First-principles data

formula & space group & system & theory & remark & result \\
\hline
clean Ag(111) surface after uptake of 6.9 F atoms/nm² & - & in-plane supercell area: 0.86 nm2 & r2SCAN+rVV10 & - & mean QTAIM (Bader) atomic charge in the starting surface, surface Ag subsequently bonded to 1 added F -0.02 e; mean Bader charge of surface Ag bonded to 1 added F, after modification 0.26 e; starting mean length of the surviving Ag–Ag back bonds at surface Ag to which 1 added F will be bonded 2.881 Å; final mean length of surviving Ag–Ag back bonds at surface Ag coordinated by 1 added F 2.859 Å \\
Si(111), with one OH on each top Si atom & - & ordered monolayer of the aminosilane C10H17NSi (O-H* + R-SiMe2(NMe2) → O-SiMe2R* + HNMe2, R = phenyl), Γ = 2.61 molecules nm⁻², 2/cell & optB88-vdW on rev-vdW-DF2 geometries & not checked against measurements & energy of reaction per attached molecule starting from the unfunctionalised substrate and the gas (negative if downhill) -1.16 eV \\
cleavage of the Hf–O bond by HF in water for the Hf(OH)3-OHf(OH)3 cluster model of HfO2 & - & 1 explicit waters added, 1 mol/L etchant, incoming group attaches to the metal first & ωB97M-V/SMD//B3LYP-D4 & this method missed its lab check; includes the metal's uptake of water; the metal may hold too few waters; forms with a further bridge, which can be much lower, were left out & G(reactant complex) − G(separated reactants) at 25 °C -21.3 kJ mol⁻¹; Gibbs energy of activation for TS1 measured from the separated reactants (Hf-F formation and H transfer, 25 °C) -11.0 kJ mol⁻¹; ΔG(INT1) at 25 °C relative to separated reactants (scissile bond intact, incoming non-water ligand coordinated to the metal) -89.3 kJ mol⁻¹; G(TS2) − G(separated reactants) for H transfer at 25 °C -40.4 kJ mol⁻¹; second-intermediate free energy referenced to the free reactants (bond not yet broken, entering group other than water bonded to the metal, 25 °C) -87.7 kJ mol⁻¹; G(TS3, Hf-O breaking) − ΣG(isolated reactants) at 25 °C -21.1 kJ mol⁻¹ \\
clean (0001) surface of Co & - & reaction NH3 → NH2* + H* (dissociative adsorption), 0.84 nm² simulation cell & transition-state theory on rev-vdW-DF2//r2SCAN+rVV10 & r2SCAN+rVV10 missed its lab check on barriers & lg(k/s⁻¹), adsorbed state → TS, at 400 °C 5.0 \\
baddeleyite (O2Zr) & - & pair made of a Ti atom occupying a Zr lattice site and a Hf atom occupying a Zr lattice site (TiZr–HfZr), charge -2, spin 1, about C1 symmetry, nucleus: Zr with 7 O at 1.98 to 2.32 Å, 3.93 Å from the atom with the most spin & PBEsol on HSE06 geometries & - & Voronoi spin population of the atom 0.030 electrons \\
C_Ga substitutional defect near the Al2O3/In0.5Ga0.5As(001) interface (cation-terminated In0.5Ga0.5As face) & - & d = 2.9 Å into In0.5Ga0.5As, measured from interface 1 (Al2O3 on the upper, cation-terminated (001) face of In0.5Ga0.5As) & TASK & one site in one model; includes a wider rearrangement of the stack; the defect moves or rebonds away from this site; the same calculation in HSE06 missed its lab check & (+1/-1) charge transition level above the VBM of In0.5Ga0.5As 0.65 eV \\
hydroxylated monoclinic HfO2(-111) surface bearing 2.3 terminal OH and 2.3 bridging OH per nm² & - & reaction O-H* + AlBr3 → O-AlBr2* + HBr (first ligand exchange), computational cell spanning 1.31 nm^2 & HSE06-D3(BJ)//r2SCAN+rVV10 & - & calculated gap between the highest occupied and lowest unoccupied levels of the unreacted thin slab (surface states included) 5.93 eV; highest occupied level of the slab relative to the vacuum level before the reaction -7.75 eV; position of the initial slab's lowest empty electronic state relative to E_vac -1.82 eV \\
Ge atom occupying an Ti site in amorphous Ru50Ti50 & - & site-averaged & r²SCAN & not checked against measurements; a learned potential made the glass; only 1 site gave a value; sites were chosen for an easy hop of the host's atom & vacancy binding energy, E_b, with a neighbouring Ti vacancy (positive if attractive) 0.27 eV; vacancy exchange barrier with a neighboring Ti vacancy 0.99 eV \\
bare Al(111) & - & Cl atom (bonded to W) of intact adsorbed WCl5, coverage 0.91 per nm² & r2SCAN ΔSCF on r2SCAN+rVV10 geometries & its lab check passed, but had no case like this; may be in another magnetic state; a charge-transfer final state, so the main line may lie higher & binding energy of the Cl 2p3/2 photoemission line (zero at the Fermi level, calibrated using one measured line) 196.99 eV \\
the gas-phase dissociative ionization e⁻ + ScCl2(NEt2) → ScCl2 + NEt2⁺ (rearranged) + 2 e⁻ & - & - & PBE0-D3(BJ)//ωB97X-D3(BJ) & not checked against measurements & thermodynamic threshold energy at 0 K 9.05 eV \\
Ir & Fm-3m & solute Mn on the (111) surface, unreconstructed, with the B step (close-packed, with a triangular microfacet), on the vicinal (332) surface with terraces 12.5 Å wide, one Mn per 8.1 Å of step, with Mn in place of a step-edge Ir atom & GGA-PBEsol & converged only to about 0.04 eV & work function minus that of the bare surface -0.12 eV \\
a free-standing (100) film of 6 cation layers cut from polar orthorhombic (Pca21) Hf0.5Zr0.5O2 & - & polar axis c, Hf and Zr in alternate planes, in-plane lattice relaxed, with areas as cut, bare, faces named by its polarization as cut & PBEsol on r2SCAN+rVV10 geometries & not checked against measurements; the film left that phase as it relaxed, and what it became depends on the search & surface excess energy per unit area relative to the parent crystal, averaged over both sides 0.978 J m⁻²; energy with respect to the bulk monoclinic (P21/c) phase 314.6 meV per cation \\
aqueous-phase reaction of HF2⁻ with SiH(SiH3)2-SiH3 (Si cluster model) that breaks the Si-Si bond & - & no further explicit waters, etchant at 1 mol/L, an alternative to the lowest path found, associative path & r2SCAN-D4/SMD//B3LYP-D4 & this method missed its lab check; with so few waters the barrier may be far off & Gibbs free energy barrier at 25 °C (largest rise from the reactants or any preceding minimum) 89.8 kJ mol⁻¹ \\
the reaction Si3H8* → SiH3SiH2SiH2* + H* on Si-terminated CoSi2(111) precovered with 4.0 (Cp) per nm² & - & 1.49 nm² cell & RPBE//rev-vdW-DF2 & the layer has a lower arrangement that the search missed & apparent activation barrier, referenced to the gas-phase reactant 2.30 eV \\
Cu & Fm-3m, cubic & brittle cleavage along a (111) sheet of S solutes occupying Cu lattice sites, sulfur sheet concentration 9.04/nm², equivalent to 1 in every 2 primitive planar cells, neutral supercell, split at an interlayer distance of 2.06 Å & r2SCAN+rVV10 on r2SCAN geometries & not checked against measurements & relaxed work of separation W_sep (both surfaces combined) 1.759 J m⁻² \\
amorphous gallium zinc oxide with an atomic Ga:Zn ratio of 1:1 & - & O atom (bonded to 1 Ga and 2 Zn; 2.64 Å from the defect) at an O vacancy (charge 0; the missing O was bonded to 2 Ga and 1 Zn; nearest metals Zn at 1.4 Å, Ga at 1.7 Å, Ga at 3.0 Å, Ga at 3.1 Å and Ga at 3.4 Å) & r²SCAN & such values missed their lab check; a learned potential made the glass & C_Q (e²qQ/h) of ¹⁷O 4.53 MHz; asymmetry parameter η of the electric field gradient tensor 0.28 \\
amorphous InGaZnO4 with 6.9 OH per nm² & - & band of the bend of OH bonded to Al and In (mixed with the bend of OH bonded to Ga and In; the higher in wavenumber of 2 such; one mode per cell) at the reacting site after the step O-H* + O-AlCl2* → (O)2AlCl* + HCl (earlier: AlCl3 monomer binds at O-H and loses Cl as HCl), 1.2 nm² cell & GGA-PBEsol & not checked against measurements; one small patch, and a learned potential made the glass; other bonds also changed, which the equation doesn't show; the product may have lower forms & infrared intensity per cell for polarization perpendicular to the surface 17 km/mol \\
isolated slab with 6 metal-atom layers built from bulk ferroelectric Pca21 Hf0.5Zr0.5O2 in the (100) orientation & - & P ∥ c, alternating Hf/Zr planes, 1×2 supercell, unpassivated, 2 Sc_Hf + 1 V_O per 51 Å² cell, dopants in the subsurface cation layer of the face with the lower pre-doping vacuum level & r2SCAN+rVV10 & not checked against measurements; the doped film is only metastable & mean Δ bond vector, doped vs undoped, cation layer 1 from the face with the higher undoped vacuum level 0.01 Å; mean Δ bond vector, doped vs undoped, cation layer 2 from the face with the higher undoped vacuum level 0.01 Å; mean Δ bond vector, doped vs undoped, cation layer 3 from the face with the higher undoped vacuum level 0.03 Å; mean Δ bond vector, doped vs undoped, cation layer 4 from the face with the higher undoped vacuum level 0.10 Å; mean Δ bond vector, doped vs undoped, cation layer 5 from the face with the higher undoped vacuum level 0.41 Å; mean Δ bond vector, doped vs undoped, cation layer 6 from the face with the higher undoped vacuum level 0.46 Å \\
amorphous In-Ga-Zn-O (In:Ga:Zn = 2:1:2) & - & O atom (bonded to 4 Zn; 3.77 Å from the defect) at interstitial H (charge -1; as H on metal; nearest metals Zn at 1.6 Å, In at 1.9 Å, Ga at 3.4 Å, Zn at 3.5 Å and Zn at 3.5 Å) & HSE06 on r2SCAN geometries & such values missed their lab check; a learned potential made the glass; usually not the lowest form at this charge & C_Q (e²qQ/h) of ¹⁷O 1.14 MHz \\
cubic O3Y2 & Ia-3, cubic & pair made of an O vacancy and a Si atom occupying an Y lattice site (VO–SiY), charge +1, on the Y site with 6 O at 2.25 to 2.33 Å, atom: O with 1 Si at 1.73 Å and 3 Y at 2.37 to 2.51 Å, 1.7 Å from the defect & r²SCAN & - & ground-state Bader charge of O -1.59 e; Δq_Bader(O) relative to the pristine bulk -0.12 e \\
Ge on Si's site near the interface of SiO2 on Si0.75Ge0.25(001) strained to Si & - & d = 1.2 Å from interface 1 into a-SiO2, local coordination 4 × O & HSE & one site in one model & net spin polarization N↑ − N↓ in charge state 0 0.00 Bohr magnetons; nearest-neighbour distance of the Ge atom (Ge–O), q = 0 1.721 Å; IAO partial charge on Ge (charge state 0) 1.70 e \\
amorphous Al2O3 surface at a coverage of 7.2 F atoms per nm² & - & F atom (bonded to 2 Al of the surface; F-surface Al 1.90 to 1.91 Å) of reacted F2 (split into 2 × F (on Al)), surface coverage 0.90 nm⁻² & r2SCAN ΔSCF on r2SCAN+rVV10 geometries & not checked against measurements; one small patch, and a learned potential made the glass; the surface is metastable, as it has a lower form; other products may be lower & chemical shift ΔE_b of the fluorine 1s binding energy relative to fluorine bonded to fluorine in F2 vapour -5.04 eV; initial-state contribution to the F 1s core-level shift relative to F bonded to F in gas-phase F2 -3.05 eV; ΔBE_final-state(F 1s) relative to F bonded to F in F2(g) -1.99 eV \\
bare hexagonal La2O3(0001) & - & etch step SOCl2(g) → Cl (on 2 La) + SOCl (on 1 La and 1 O), with the surface's La-O formed (SOCl2 breaking its S-Cl bond), lateral cell size: 1.20 nm² & r2SCAN+rVV10 & - & highest occupied level of the slab relative to the vacuum level before reaction -5.80 eV; lowest unoccupied orbital energy of the initial slab on the absolute vacuum scale -1.34 eV; Δμ_z per cell (surface with adsorbed products − initial surface, z pointing out of the surface) -0.64 e Å \\
h-BN & P63/mmc & Si on B's site next to a vacancy of N, at the measured lattice, charge -1, spin 1/2, about C2 symmetry, nucleus: B with 3 N at 1.40 to 1.44 Å, 4.13 Å from the atom with the most spin, mean of 2 alike & HSE & in a test radical the isotropic part was over 25% off the all-electron value & isotropic ¹¹B hyperfine coupling constant 3.01 MHz; axial part b of the boron-11 hyperfine tensor (where A∥ = a + 2b) 0.86 MHz \\
amorphous Si3N4 surface carrying 4.3 × 10¹⁴ NH2/cm² and 4.3 × 10¹⁴ NH/cm² & - & band of the symmetric C-H stretch of CH3 bonded to Si (3 modes per cell) at the reacting site after the step N-H* + SiMe3(NMe2) → N-SiMe3* + HNMe2, slab model with a cell area of 1.2 nm² & GGA-PBEsol & such values missed their lab check in r2SCAN+rVV10; one small patch, and a learned potential made the glass; the product may have lower forms & intensity-weighted band centre (harmonic) 2930 1/cm \\
NW & Pm-3m, cubic & Nb in an interstitial position (Nb(i)) & RPBE on r2SCAN geometries & not checked against measurements & heat of solution of Nb from bulk niobium -0.55 eV \\
oxygen interstitial defect in amorphous In-Ga-Zn oxide of metal composition In:Ga:Zn = 1:1:4 & - & site-averaged & HSE & a learned potential made the glass; not checked against measurements; it may sooner change its charge at some sites; a lower hop is often missed & lowest single-hop barrier (charge -2, the spare oxide ion moves on) 0.71 eV \\
α-quartz SiO2 & P3221 & As on Si's site next to Zr on Si's site, charge 0, spin 1/2, about C1 symmetry, nucleus: O with 1 Si at 1.63 Å and 1 As at 1.75 Å, 1.75 Å from the atom with the most spin & r2SCAN on HSE06 geometries & this charge is never the stable one & eQV_zz/h at the ¹⁷O nucleus -7.18 MHz; Voronoi spin population of the atom 0.054 electrons \\
chlorine-terminated germanium (111) with one Ge-Cl bond per top-layer atom & - & etch step F(g) → F (on the site's own Ge), with none of the surface's bonds parted (the first reaction of F• near the Ge-Ge back bond of (*Ge)3GeCl), lateral cell size: 1.25 nm² & HSE06-D3(BJ)//r2SCAN+rVV10 & a state is metallic, and so sensitive to the k-mesh; its electronic state is in doubt; its k-points omit Γ, so the gap may be too wide & calculated electronic gap of the thin slab model with surface-bound products, counting surface states 0.00 eV \\
amorphous indium gallium oxide with an atomic In:Ga ratio of 1:2 & - & O atom (bonded to 2 In and 1 Ga; to 2 In and 2 Ga without the defect; 3.47 Å from the defect) at interstitial H (charge +1; as a hydroxyl; nearest metals Ga at 2.4 Å, Ga at 2.5 Å, In at 2.6 Å, Ga at 2.9 Å and In at 3.3 Å) & HSE06 on r2SCAN geometries & such values missed their lab check; a learned potential made the glass; includes a lasting rearrangement of the glass & C_Q (e²qQ/h) of ¹⁷O 5.19 MHz \\
hydroxylated rutile SnO2(110) (4.7 terminal OH nm⁻², 4.7 bridging OH nm⁻²) & - & reaction O-H* + InMe3 → O-InMe2* + CH4 (first ligand exchange), 1.29 nm² simulation cell & HSE06-D3(BJ)//r2SCAN+rVV10 & not checked against measurements; other bonds change too; sensitive to the slab's thickness & reaction energy with both reactants and products at infinite separation -2.19 eV; pre-desorption reaction energy, from separated reactants to adsorbed products -2.38 eV; energy needed to release the adsorbed product into the gas phase 0.20 eV \\
GaAs (F-43m) with Hg on 6.25% of the Ga sites (1.4×10²¹ cm⁻³) & - & periodic array of neutral dopants, at the undoped r2SCAN lattice, no spin-orbit coupling & TASK on r2SCAN geometries & not checked against measurements & doping-induced valence band edge shift (aligned at the host cores) 0.262 eV; unfolded weight at the valence band edge E_v 87 %; Hg contribution to the valence band maximum 6.6 %; dopant-induced CB edge shift (host-core reference) 0.102 eV; unfolded spectral weight of the conduction band minimum 97 %; Hg contribution to the conduction band minimum 1.6 % \\